Computed values

compound & symmetry & method & result \\
\hline
Ti6Ni7Al16 & Fm-3m & r2SCAN & occupation n_3d per Ti atom 2.9; titanium 3d band centre (filled states only, Fermi level at zero) -1.44 eV; occupation n_3d per Ni atom 8.9; nickel 3d band centre (filled states only, Fermi level at zero) -2.65 eV; occupation n_3p per Al atom 2.4; aluminum 3p band centre (filled states only, Fermi level at zero) -3.96 eV \\
monoclinic SbAsO4 & P21/m & r2SCAN+rVV10 & occupation n_4p per As atom 1.2; VBM-referenced center of mass of the occupied As 4p partial DOS -5.31 eV; occupation n_2p per O atom 5.0; VBM-referenced center of mass of the occupied O 2p partial DOS -3.13 eV \\
tetragonal YCuAuSi2 & I-4m2 & r2SCAN & occupation n_4d per Y atom 2.3; yttrium 4d band centre (filled states only, Fermi level at zero) -3.01 eV; occupation n_3d per Cu atom 9.7; copper 3d band centre (filled states only, Fermi level at zero) -3.63 eV; occupation n_5d per Au atom 9.5; gold 5d band centre (filled states only, Fermi level at zero) -6.21 eV \\
BaY2PdO5 & P4/mbm & r2SCAN & occupation n_5p per Ba atom 5.9; VBM-referenced center of mass of the occupied Ba 5p partial DOS -11.47 eV; occupation n_4d per Y atom 1.2; VBM-referenced center of mass of the occupied Y 4d partial DOS -3.01 eV; occupation n_4d per Pd atom 8.6; VBM-referenced center of mass of the occupied Pd 4d partial DOS -2.46 eV \\
orthorhombic Ca3YS4 & Cmmm & r2SCAN & occupation n_4d per Y atom 2.1; occupation n_3p per S atom 5.2; sulfur 3p band centre (filled states only, Fermi level at zero) -4.84 eV \\
tetragonal La2Mn3FeGe4 & P-4m2 & r2SCAN & occupation n_3d per Fe atom 6.7; iron 3d band centre (filled states only, Fermi level at zero) -2.44 eV; occupation n_4s per Ge atom 1.4; germanium 4s band centre (filled states only, Fermi level at zero) -9.01 eV; occupation n_4p per Ge atom 3.2; germanium 4p band centre (filled states only, Fermi level at zero) -2.93 eV \\
FeRhSb4 & P-1 & r2SCAN & occupation n_5p per Sb atom 3.3; antimony 5p band centre (filled states only, Fermi level at zero) -3.26 eV \\
tetragonal NbRh5Ga4 & P4/mmm & r2SCAN & occupation n_4d per Nb atom 4.1; niobium 4d band centre (filled states only, Fermi level at zero) -2.42 eV; occupation n_4d per Rh atom 8.4; rhodium 4d band centre (filled states only, Fermi level at zero) -3.11 eV; occupation n_4s per Ga atom 1.0; gallium 4s band centre (filled states only, Fermi level at zero) -8.19 eV \\